Relaxed structures from a DFT study of Si on Hf's site near the interface of amorphous HfO2 on amorphous In3GaZn2O8

They can include metastable forms and reference structures, such as a clean host or a free molecule. Learned potentials proposed many of the starting structures, and made any amorphous part.

A periodic cell (Ga10Hf39In30O160SiZn20), relaxed in r2SCAN:
260
Lattice="11 0 0 0 11 0 0 0 26.6804" pbc="T T T"
O 4.389 5.75 0.339
In 1.733 9.248 0.266
O 5.09 10.993 0.491
Ga 0.835 4.082 0.738
O 3.488 8.268 0.728
In 9.617 1.832 0.943
O 10.512 5.398 0.927
Zn 5.092 1.852 1.075
O 0.403 7.787 1.128
O 7.023 5.278 1.419
Zn 6.904 7.366 1.416
O 7.416 9.672 1.483
O 8.848 7.337 1.594
In 9.617 9.388 1.788
O 0.6 2.613 1.919
O 0.709 10.209 1.902
In 1.893 0.948 1.975
O 1.953 5.058 1.965
In 4.883 9.504 1.955
In 3.664 6.513 2.106
Zn 7.232 0.405 2.331
In 8.891 5.246 2.347
O 3.589 2.146 2.42
Zn 5.926 4.105 2.437
Ga 0.735 6.45 2.403
O 9.245 0.403 2.477
O 6.434 2.259 2.517
O 9.153 3.182 2.763
O 5.398 7.603 2.764
O 3.142 10.406 2.931
Zn 3.034 3.801 3.263
O 2.117 7.336 3.297
O 4.609 5.015 3.457
O 5.789 10.686 3.564
O 10.515 5.909 3.669
In 1.545 9.247 3.699
Zn 4.255 0.853 3.836
O 10.268 9.073 3.884
Zn 7.759 2.44 3.975
In 0.015 3.354 3.981
O 0.708 1.229 4.24
O 7.889 5.596 4.242
In 9.945 0.104 4.516
In 5.768 6.56 4.661
In 9.248 7.357 4.66
O 1.878 3.927 4.771
O 8.007 0.676 4.934
O 7.293 8.066 4.891
In 6.656 9.914 5.335
O 3.547 1.28 5.527
O 9.791 3.62 5.625
O 7.043 3.077 5.691
O 3.834 6.891 5.691
O 1.868 9.339 5.767
Ga 8.083 4.63 5.858
In 1.573 1.012 6.175
In 2.632 5.219 6.225
O 6.304 5.482 6.363
O 4.779 9.653 6.371
O 9.917 7.9 6.545
Ga 3.351 8.445 6.549
O 10.663 10.994 6.522
Ga 4.338 0.363 6.942
Zn 5.504 3.576 6.935
In 7.644 1.423 6.951
Zn 0.325 9.132 6.996
O 7.496 10.356 7.212
O 5.588 1.57 7.485
O 8.82 5.271 7.453
O 1.028 5.485 7.465
In 10.607 3.926 7.635
O 3.812 4.199 7.556
O 2.782 0.205 7.898
O 0.911 2.191 7.85
Ga 9.145 7.015 7.921
O 9.111 2.281 8.07
Zn 6.319 6.052 8.158
O 2.789 8.065 8.272
In 10.363 0.587 8.585
O 7.536 7.558 8.711
O 6.32 4.065 8.854
O 0.502 9.745 8.882
Zn 1.483 6.637 9.006
Zn 2.317 1.781 9.094
In 7.087 9.718 9.122
O 10.437 6.999 9.247
Zn 5.457 1.396 9.524
In 4.276 4.46 9.631
In 2.607 9.77 9.561
O 5.082 10.452 9.577
O 10.128 4.158 9.747
O 7.33 1.279 9.808
In 8.074 3.366 9.755
O 5.224 6.437 9.768
O 9.095 10.09 9.796
O 3.904 2.441 9.962
O 2.567 5.566 10.344
Ga 10.511 8.762 10.277
O 10.55 1.275 10.535
O 2.235 0.576 10.694
Ga 9.875 5.842 10.707
O 1.283 7.994 10.784
In 7.022 7.033 10.891
O 8.058 5.241 11.076
In 3.751 7.177 11.112
O 6.719 9.079 11.18
In 8.633 0.653 11.325
O 9.165 7.612 11.277
O 3.582 9.183 11.398
Ga 5.188 10.109 11.534
In 10.703 3.019 11.707
O 8.592 2.753 11.82
Zn 0.769 0.252 11.89
In 3.474 1.86 12.044
O 4.048 4.071 12.047
O 10.939 5.135 12.05
O 10.733 9.621 12.132
O 5.362 0.88 12.263
In 2.028 4.951 12.457
O 5.529 6.699 12.453
O 1.65 2.909 12.753
Zn 8.165 4.321 12.873
In 1.195 8.201 12.883
In 8.916 8.807 12.982
O 2.879 6.809 13.063
O 8.002 10.755 13.065
O 10.658 1.315 13.164
Ga 5.104 5.042 13.153
O 2.519 0.496 13.484
O 5.165 9.728 13.572
O 6.53 4.118 13.788
O 10.434 7.419 13.838
Zn 5.739 7.908 14.002
Hf 6.261 0.348 14.205
O 7.627 7.812 14.174
O 9.367 4.859 14.339
O 1.164 5.533 14.417
Zn 3.381 9.986 14.409
Si 10.617 5.956 14.523
Hf 1.192 1.59 14.64
Zn 9.602 0.738 14.688
O 4.322 5.189 14.845
O 1.996 8.559 14.821
O 5.23 1.941 15.066
Hf 3.004 6.698 15.374
O 0.339 10.869 15.398
O 7.939 0.439 15.478
O 10.517 2.496 15.514
Zn 8.225 6.799 15.627
Hf 5.856 3.906 15.746
O 4.708 7.87 15.668
O 2.453 2.366 16.021
O 5.597 10.638 16.037
O 10.229 6.104 16.156
O 2.958 10.721 16.235
O 7.595 2.916 16.322
Hf 9.424 3.926 16.373
O 6.884 5.534 16.363
Hf 4.237 1.202 16.747
O 2.205 5.461 16.726
Hf 1.288 9.657 16.73
O 7.599 7.965 17.097
Hf 5.722 8.901 17.16
O 4.58 3.472 17.263
Hf 7.798 1.052 17.36
O 2.394 7.898 17.37
O 10.742 8.292 17.47
O 0.156 4.201 17.603
Hf 2.109 3.52 17.703
O 9.442 10.755 17.709
Hf 0.76 6.478 17.853
O 8.712 4.779 18.109
O 5.89 1.328 18.171
O 9.294 2.195 18.178
Hf 7.096 6.033 18.352
O 5.261 7.388 18.443
Hf 8.984 8.869 18.395
O 4.459 9.911 18.491
O 7.159 10.087 18.472
O 1.258 10.685 18.485
O 3.312 1.919 18.557
O 0.885 2.216 19.07
Hf 10.501 0.658 19.207
O 2.238 4.918 19.157
O 6.003 4.764 19.279
Hf 5.157 2.997 19.376
Hf 10.106 3.743 19.427
Hf 3.594 8.178 19.408
O 8.335 7.215 19.517
O 10.703 5.881 19.57
O 1.476 7.665 19.762
Hf 2.453 0.755 20.033
O 9.988 9.494 20.039
Hf 5.88 10.748 19.999
O 6.786 2.344 20.387
O 4.459 1.085 20.65
O 9.776 1.984 20.673
O 8.649 4.536 20.661
O 2.676 9.75 20.712
Hf 1.519 5.752 20.794
O 3.634 6.682 20.791
O 5.066 9.092 20.884
O 0.606 0.235 20.998
O 4.363 3.709 21.163
O 0.349 4.028 21.179
Hf 9.29 6.353 21.175
Hf 0.685 9.107 21.199
O 7.3 10.654 21.367
O 2.264 1.988 21.697
Hf 7.457 3.421 21.872
O 0.083 7.013 21.956
Hf 0.258 2.15 22.091
O 8.015 7.633 22.092
Hf 4.436 5.497 22.257
O 6.448 5.187 22.369
Hf 4.119 2.159 22.63
O 2.281 5.621 22.649
Hf 3.905 9.133 22.572
Hf 8.206 9.546 22.651
O 1.966 8.576 22.822
O 10.225 9.431 22.802
O 4.186 0.037 23.081
O 8.894 5.417 23.082
O 6.188 2.336 23.186
O 8.89 2.632 23.204
O 4.856 7.392 23.297
O 4.056 4.041 23.65
O 0.597 0.674 23.733
O 0.428 3.239 23.841
Hf 7.266 6.6 23.797
Hf 1.347 6.901 23.873
O 8.619 10.947 24.234
O 7.298 8.669 24.272
O 3.197 1.824 24.542
Hf 9.727 4.213 24.513
Hf 7.521 1.715 24.631
Hf 10.499 10.26 24.699
O 3.748 9.204 24.848
O 6.129 0.203 24.898
O 10.933 5.909 24.932
O 5.757 5.784 24.984
O 2.806 6.337 25.107
Hf 4.126 0.123 25.239
O 0.581 8.515 25.25
Hf 1.175 1.897 25.272
O 8.044 3.512 25.443
O 8.393 6.27 25.503
Hf 3.871 4.329 25.615
Hf 4.508 7.393 25.586
Hf 7.274 9.919 26.084
O 10.85 0.572 26.214
O 10.591 3.137 26.209
O 9.282 9.16 26.227
O 2.179 3.508 26.285
Zn 6.776 4.686 26.288
O 5.296 3.145 26.361
Hf 10.017 7.112 26.366
O 2.399 0.306 26.513
O 7.931 0.977 26.609
O 6.056 8.293 26.567

A periodic cell (Ga10Hf39In30O160SiZn20), relaxed in r2SCAN:
260
Lattice="11 0 0 0 11 0 0 0 26.6804" pbc="T T T"
O 4.401 5.807 0.301
In 1.759 9.27 0.259
O 5.079 0.063 0.542
O 3.529 8.303 0.718
Ga 0.833 4.098 0.751
In 9.626 1.857 0.937
O 10.531 5.419 0.946
Zn 5.059 1.918 1.115
O 0.462 7.784 1.124
O 7.041 5.33 1.39
Zn 6.936 7.425 1.396
O 7.412 9.677 1.452
O 8.885 7.37 1.593
In 9.628 9.41 1.785
O 0.596 2.634 1.93
O 0.713 10.217 1.903
In 1.885 0.968 1.993
O 1.983 5.076 1.963
In 4.885 9.543 1.974
In 3.689 6.542 2.095
Zn 7.226 0.442 2.251
In 8.899 5.275 2.344
O 3.574 2.177 2.448
Zn 5.957 4.146 2.403
Ga 0.762 6.459 2.417
O 9.238 0.42 2.469
O 6.45 2.297 2.508
O 5.421 7.635 2.746
O 9.154 3.21 2.777
O 3.14 10.427 2.947
Zn 3.044 3.842 3.284
O 2.147 7.354 3.299
O 4.636 5.043 3.434
O 5.803 10.738 3.546
O 10.531 5.925 3.675
In 1.544 9.257 3.698
Zn 4.252 0.878 3.844
O 10.271 9.093 3.891
Zn 7.752 2.451 3.98
In 0.011 3.388 3.998
O 0.698 1.258 4.25
O 7.908 5.61 4.254
In 9.941 0.128 4.509
In 5.783 6.575 4.658
In 9.249 7.374 4.658
O 1.878 3.964 4.782
O 8.014 0.705 4.947
O 7.295 8.093 4.869
In 6.658 9.945 5.309
O 3.519 1.31 5.521
O 7.06 3.089 5.711
O 9.81 3.649 5.659
O 3.844 6.895 5.683
O 1.852 9.333 5.763
Ga 8.102 4.64 5.879
In 1.552 1.038 6.19
In 2.63 5.24 6.25
O 4.768 9.669 6.332
O 6.327 5.503 6.366
O 10.646 0.009 6.524
Ga 3.348 8.452 6.528
O 9.906 7.874 6.559
Ga 4.314 0.371 6.916
Zn 5.508 3.581 6.929
In 7.654 1.431 6.974
Zn 0.302 9.136 6.976
O 7.489 10.358 7.189
O 5.582 1.564 7.446
O 8.812 5.24 7.515
O 1.019 5.494 7.489
O 3.832 4.229 7.563
In 10.611 3.937 7.688
O 2.763 0.212 7.881
O 0.891 2.194 7.889
Ga 9.136 6.997 7.943
O 9.119 2.308 8.109
Zn 6.311 6.033 8.172
O 2.796 8.057 8.25
In 10.358 0.574 8.598
O 7.521 7.539 8.717
O 6.318 4.05 8.854
O 0.484 9.729 8.86
Zn 1.465 6.661 9.014
Zn 2.286 1.765 9.137
In 7.044 9.669 9.068
O 10.397 6.977 9.293
Zn 5.435 1.353 9.472
In 2.597 9.746 9.533
O 5.051 10.409 9.547
O 7.305 1.251 9.74
In 4.283 4.436 9.651
O 9.059 10.038 9.736
In 8.062 3.357 9.764
O 5.25 6.422 9.799
O 3.918 2.408 9.927
O 10.162 4.179 9.876
O 2.585 5.597 10.311
Ga 10.481 8.766 10.264
O 10.468 1.189 10.576
O 2.23 0.501 10.676
O 1.25 7.989 10.745
Ga 9.826 5.858 10.792
In 7.015 7.046 10.929
O 8.021 5.214 11.111
In 3.784 7.167 11.123
O 6.731 9.116 11.167
In 8.536 0.55 11.262
O 9.117 7.613 11.313
O 3.56 9.161 11.393
Ga 5.169 10.088 11.516
In 10.634 2.967 11.724
O 8.539 2.661 11.806
Zn 0.769 0.288 11.908
In 3.472 1.855 11.995
O 1.662 2.981 12.016
O 4.116 4.07 12.017
O 10.708 9.635 12.111
O 5.364 0.853 12.253
O 10.829 5.248 12.295
In 2.05 4.928 12.354
O 5.541 6.712 12.501
In 1.197 8.207 12.82
Zn 8.058 4.205 12.857
O 2.861 6.741 13.026
In 8.963 8.787 13.054
O 8.081 10.792 13.132
Ga 5.073 5.056 13.19
O 10.832 1.378 13.286
O 2.528 0.607 13.499
O 5.162 9.685 13.529
O 6.479 4.104 13.835
O 10.454 7.335 13.774
Si 10.617 5.729 14.12
Zn 5.725 7.888 14.08
Hf 6.196 0.328 14.217
O 9.407 4.554 14.238
O 7.628 7.843 14.24
Zn 3.373 9.986 14.349
O 1.195 5.403 14.417
Zn 9.462 0.696 14.585
O 2.046 8.597 14.658
Hf 1.152 1.206 14.929
O 4.279 5.151 14.878
O 5.222 1.927 15.066
Hf 2.889 6.642 15.348
O 0.032 10.555 15.377
O 7.806 0.398 15.542
O 10.473 2.247 15.679
Zn 8.294 6.816 15.666
O 4.613 7.806 15.707
Hf 5.816 3.907 15.779
O 10.144 5.977 15.914
O 5.324 10.55 15.949
O 2.411 2.376 15.994
O 2.593 10.844 16.13
O 7.582 2.916 16.328
Hf 9.439 3.822 16.313
O 6.87 5.535 16.348
Hf 4.129 1.17 16.682
Hf 1.08 9.541 16.767
O 2.221 5.384 16.884
O 1.932 7.723 16.965
O 7.549 7.949 17.131
O 4.471 3.423 17.238
Hf 5.653 8.867 17.163
Hf 7.762 1.089 17.402
Hf 0.43 6.342 17.525
O 10.484 8.227 17.466
O 0.176 4.141 17.561
Hf 2.148 3.478 17.706
O 9.369 10.759 17.802
O 8.826 4.85 18.036
O 5.805 1.328 18.096
O 9.244 2.217 18.234
Hf 7.126 5.986 18.328
O 3.258 1.74 18.472
O 5.296 7.353 18.483
Hf 8.859 8.878 18.491
O 4.385 9.846 18.473
O 7.061 10.106 18.452
O 1.17 10.543 18.542
O 0.851 2.147 19.049
O 6.123 4.565 19.153
Hf 10.466 0.634 19.266
Hf 4.976 2.984 19.34
Hf 10.116 3.717 19.422
O 2.774 4.319 19.451
O 10.905 5.854 19.471
O 8.364 7.138 19.523
Hf 3.842 8.203 19.672
O 1.796 7.651 19.829
Hf 2.418 0.728 20.037
Hf 5.951 10.934 20.013
O 9.975 9.42 20.118
O 6.717 2.091 20.275
O 4.388 1.125 20.64
Hf 1.765 5.638 20.622
O 9.787 1.98 20.701
O 8.655 4.493 20.669
O 3.894 6.507 20.794
O 2.738 9.811 20.825
O 0.608 0.225 21.028
O 5.135 9.182 20.981
O 0.394 4.035 21.114
Hf 9.387 6.315 21.168
Hf 0.771 9.047 21.176
O 4.848 3.676 21.331
O 7.411 10.666 21.293
O 2.287 2.052 21.676
Hf 7.234 3.381 21.72
O 0.187 7.013 21.865
O 8.119 7.643 22.042
Hf 0.289 2.18 22.078
O 6.575 5.28 22.384
Hf 4.564 5.562 22.434
O 2.325 5.598 22.537
Hf 8.345 9.551 22.565
Hf 4.119 2.179 22.66
Hf 3.922 9.241 22.676
O 10.341 9.402 22.816
O 2.023 8.566 22.852
O 4.23 0.128 23.137
O 8.776 2.767 23.138
O 9.058 5.553 23.092
O 6.188 2.29 23.195
O 4.894 7.497 23.323
O 0.661 0.691 23.738
O 4.04 4.037 23.674
O 0.394 3.243 23.831
Hf 7.396 6.652 23.793
Hf 1.36 6.852 23.777
O 7.452 8.704 24.215
O 8.703 10.989 24.166
Hf 9.704 4.237 24.499
Hf 7.57 1.729 24.586
O 3.218 1.87 24.603
Hf 10.562 10.264 24.687
O 6.177 0.199 24.917
O 5.789 5.814 24.905
O 3.769 9.278 24.885
O 0.003 5.9 24.952
O 2.874 6.326 24.989
O 0.627 8.502 25.245
Hf 4.169 0.192 25.308
Hf 1.178 1.919 25.283
O 8.059 3.5 25.473
O 8.457 6.236 25.512
Hf 3.852 4.351 25.631
Hf 4.535 7.426 25.571
Hf 7.354 9.922 26.04
O 10.874 0.589 26.211
O 10.6 3.16 26.209
O 9.345 9.175 26.223
O 2.172 3.539 26.297
Zn 6.787 4.722 26.253
O 5.291 3.209 26.407
Hf 10.098 7.12 26.36
O 2.41 0.336 26.545
O 6.132 8.293 26.471
O 7.98 0.965 26.588

A periodic cell (Ga10Hf39In30O160SiZn20), relaxed in r2SCAN:
260
Lattice="11 0 0 0 11 0 0 0 26.6804" pbc="T T T"
O 4.389 5.746 0.332
In 1.729 9.251 0.262
O 5.085 10.992 0.48
Ga 0.833 4.086 0.732
O 3.485 8.269 0.718
In 9.611 1.838 0.94
O 10.508 5.401 0.916
Zn 5.09 1.854 1.065
O 0.396 7.791 1.121
O 7.02 5.283 1.414
Zn 6.901 7.372 1.414
O 7.408 9.672 1.476
O 8.845 7.34 1.585
In 9.612 9.391 1.782
O 0.598 2.619 1.914
In 4.879 9.507 1.95
O 0.705 10.213 1.894
In 1.887 0.954 1.975
O 1.952 5.062 1.956
In 3.664 6.513 2.1
Zn 7.23 0.409 2.323
In 8.891 5.247 2.34
O 3.588 2.151 2.408
Zn 5.928 4.108 2.438
Ga 0.734 6.454 2.395
O 9.242 0.404 2.468
O 6.434 2.263 2.505
O 9.152 3.184 2.758
O 5.394 7.606 2.757
O 3.139 10.41 2.92
Zn 3.035 3.803 3.258
O 2.117 7.342 3.284
O 4.61 5.018 3.451
O 5.786 10.694 3.552
O 10.516 5.91 3.659
In 1.541 9.251 3.689
Zn 4.251 0.858 3.826
O 10.265 9.076 3.875
Zn 7.757 2.444 3.968
In 0.018 3.358 3.978
O 0.712 1.229 4.231
O 7.894 5.595 4.235
In 9.947 0.109 4.508
In 5.77 6.563 4.658
In 9.247 7.357 4.651
O 1.882 3.933 4.765
O 8.008 0.68 4.92
O 7.294 8.072 4.866
In 6.659 9.92 5.32
O 3.54 1.286 5.514
O 9.798 3.616 5.623
O 7.054 3.079 5.688
O 3.834 6.892 5.674
O 1.865 9.343 5.753
Ga 8.092 4.632 5.855
In 1.571 1.006 6.174
In 2.643 5.215 6.227
O 4.78 9.653 6.346
O 6.319 5.489 6.357
O 10.656 0 6.514
O 9.924 7.888 6.534
Ga 3.351 8.448 6.529
Ga 4.336 0.361 6.921
In 7.663 1.421 6.944
Zn 5.516 3.573 6.931
Zn 0.317 9.136 6.976
O 7.508 10.351 7.191
O 5.6 1.558 7.451
O 8.829 5.261 7.454
O 1.028 5.481 7.452
In 10.616 3.919 7.638
O 3.836 4.215 7.558
O 2.785 0.191 7.881
O 0.914 2.18 7.858
Ga 9.167 7.004 7.918
O 9.126 2.276 8.075
Zn 6.342 6.041 8.157
O 2.794 8.06 8.249
In 10.378 0.584 8.597
O 7.559 7.551 8.705
O 6.342 4.056 8.842
O 0.494 9.734 8.858
Zn 1.49 6.645 8.983
Zn 2.32 1.761 9.1
In 7.093 9.692 9.091
O 10.446 6.991 9.253
Zn 5.466 1.374 9.481
In 4.308 4.448 9.644
In 2.591 9.743 9.551
O 5.108 10.429 9.556
O 7.332 1.285 9.789
In 8.088 3.362 9.76
O 10.143 4.153 9.758
O 5.274 6.438 9.773
O 9.093 10.072 9.773
O 3.928 2.417 9.919
O 2.606 5.614 10.298
Ga 10.515 8.769 10.278
O 10.532 1.22 10.574
O 2.246 0.524 10.668
Ga 9.884 5.843 10.718
O 1.28 8.022 10.773
In 7.059 7.048 10.895
O 8.069 5.233 11.084
In 3.812 7.18 11.106
O 6.762 9.107 11.185
In 8.601 0.613 11.294
O 9.176 7.622 11.286
O 3.601 9.175 11.384
Ga 5.204 10.102 11.512
In 10.718 3.007 11.691
O 8.616 2.715 11.827
Zn 0.808 0.288 11.935
In 3.485 1.852 11.991
O 4.147 4.106 11.965
O 10.915 5.169 12.089
O 10.746 9.64 12.154
O 5.37 0.869 12.262
O 1.72 2.963 12.264
In 2.046 4.971 12.351
O 5.581 6.717 12.464
Zn 8.198 4.291 12.867
In 1.214 8.206 12.872
O 2.896 6.805 13.033
In 8.965 8.801 13.014
Ga 5.16 5.04 13.121
O 8.077 10.798 13.118
O 10.822 1.37 13.29
O 2.513 0.525 13.481
O 5.179 9.703 13.544
O 6.569 4.109 13.791
O 10.472 7.367 13.814
Zn 5.786 7.901 14.024
Hf 6.22 0.344 14.211
O 7.676 7.825 14.218
O 9.447 4.734 14.325
O 1.223 5.473 14.373
Zn 3.398 9.975 14.396
Si 10.665 5.878 14.451
Zn 9.506 0.716 14.603
O 4.345 5.165 14.804
O 2.033 8.546 14.819
Hf 1.187 1.262 14.902
O 5.23 1.948 15.064
Hf 3.012 6.647 15.316
O 0.134 10.617 15.437
O 7.852 0.401 15.521
O 10.512 2.32 15.67
Hf 5.877 3.916 15.734
Zn 8.314 6.805 15.662
O 4.703 7.836 15.654
O 2.434 2.43 16.013
O 5.389 10.604 15.978
O 10.267 6.067 16.097
O 2.7 10.904 16.125
O 7.61 2.912 16.316
O 6.888 5.55 16.336
Hf 9.466 3.867 16.358
Hf 4.188 1.241 16.723
O 2.21 5.452 16.7
Hf 1.234 9.561 16.779
O 7.587 7.955 17.103
Hf 5.694 8.888 17.148
O 4.576 3.457 17.241
Hf 7.79 1.074 17.383
O 2.368 7.885 17.392
O 10.695 8.249 17.498
O 0.161 4.2 17.608
Hf 2.114 3.533 17.698
Hf 0.75 6.43 17.848
O 9.4 10.763 17.76
O 5.869 1.32 18.144
O 8.725 4.79 18.069
O 9.271 2.211 18.225
Hf 7.106 6.022 18.326
O 5.232 7.4 18.428
Hf 8.947 8.871 18.416
O 7.104 10.074 18.443
O 4.391 9.915 18.451
O 1.222 10.657 18.492
O 3.297 1.93 18.554
O 0.876 2.207 19.072
O 2.19 4.985 19.123
Hf 10.479 0.665 19.23
O 5.987 4.76 19.234
Hf 5.155 2.993 19.365
Hf 10.097 3.75 19.435
Hf 3.564 8.178 19.402
O 8.308 7.213 19.523
O 10.681 5.884 19.573
O 1.452 7.681 19.782
Hf 2.437 0.754 20.026
Hf 5.847 10.731 19.982
O 9.956 9.487 20.064
O 6.783 2.353 20.375
O 4.449 1.083 20.636
O 8.627 4.544 20.641
O 9.765 1.995 20.698
O 2.663 9.758 20.717
Hf 1.501 5.771 20.802
O 3.616 6.677 20.784
O 5.042 9.083 20.859
O 0.593 0.238 21.003
O 4.349 3.712 21.143
O 0.349 4.033 21.175
Hf 9.274 6.357 21.174
Hf 0.67 9.111 21.204
O 7.279 10.643 21.337
O 2.259 1.986 21.688
Hf 7.457 3.422 21.87
O 0.067 7.011 21.964
Hf 0.258 2.157 22.098
O 8.005 7.64 22.09
Hf 4.426 5.497 22.247
O 6.438 5.187 22.355
Hf 4.114 2.159 22.62
Hf 3.891 9.133 22.566
Hf 8.195 9.555 22.641
O 2.274 5.627 22.651
O 1.955 8.578 22.822
O 10.212 9.431 22.808
O 4.182 0.037 23.069
O 8.877 5.411 23.071
O 6.181 2.338 23.174
O 8.88 2.638 23.212
O 4.85 7.393 23.285
O 4.048 4.039 23.637
O 0.588 0.678 23.733
O 0.422 3.246 23.841
Hf 7.253 6.605 23.79
Hf 1.339 6.905 23.877
O 8.607 10.957 24.225
O 7.286 8.678 24.26
O 3.189 1.824 24.529
Hf 9.717 4.218 24.515
Hf 7.508 1.723 24.635
Hf 10.485 10.264 24.699
O 3.743 9.205 24.838
O 6.12 0.209 24.889
O 10.922 5.913 24.928
O 5.746 5.782 24.973
O 2.799 6.338 25.107
Hf 4.118 0.125 25.231
O 0.572 8.52 25.247
Hf 1.169 1.898 25.273
O 8.038 3.518 25.451
O 8.384 6.277 25.49
Hf 3.868 4.328 25.605
Hf 4.5 7.395 25.581
Hf 7.262 9.924 26.077
O 10.841 0.576 26.213
O 10.586 3.139 26.205
O 9.271 9.165 26.22
O 5.294 3.138 26.34
O 2.176 3.51 26.278
Zn 6.765 4.694 26.285
Hf 10.008 7.117 26.362
O 2.393 0.311 26.505
O 7.923 0.979 26.605
O 6.054 8.289 26.555
